Calculated properties

At the r2SCAN+rVV10 level, Pd adatom on a free-standing 1H-MoTe₂ monolayer with a V_Te2 column vacancy (top and bottom Te of the same column missing) (remark: not checked against measurements; leaving the opening costs more) shows a barrier to cross the sheet from its landing position of 1.11 eV.
According to r2SCAN+rVV10, the reaction CH3S* + H2 → MeSH + H* at a full inhibitor layer of methanethiol (bound by MeSH + OH* → CH3S* + H2O; 4.5 per nm²) on a-Al₂O₃ with an OH site density of 7.2 sites/nm² (1.11 nm² surface unit cell) (remark: one patch of a glass that a learned potential made; the slab has a lower form) has a dTS(H–S) of the bond formed in the reaction of 1.61 Å, a dTS(H–Al) of the bond formed in the reaction of 1.73 Å, a transition-state distance of the cleaved H-H bond of 1.03 Å, a dTS(S–Al) of the bond cleaved in the reaction of 2.86 Å, a lower bound on the saddle-point imaginary frequency of 531 cm^-1 and a ZPE(TS) − ZPE(separated reactants) of 0.09 eV.
At the r2SCAN+rVV10 level, the reaction Y-O + H2O → Y-OH + H-O of one molecule with one Y-O bond in amorphous Y2Si2O7 (at one 2.26 Å bond picked for a low product, with the attacked Y bonded to 8 O, and the leaving O to 1 Si and 2 Y at angles of 98° and 141° to the bond, before the molecule comes) (remark: a learned potential made the glass) shows a q_Bader(attacked Y) of 2.32 e and a QTAIM charge of the leaving O atom of -1.56 e.
According to RPBE//rev-vdW-DF2, the splitting of adsorbed Al(CH₃CH(CH₃)O)(C₂H₅) into surface-bound Al(CH₃CH(CH₃)O) and C₂H₅ fragments on the aluminum-terminated (110) face of Al₃Ti (remark: this method puts whole depositions too far uphill) has a ΔEr (each adsorbed species calculated separately) of 0.70 eV.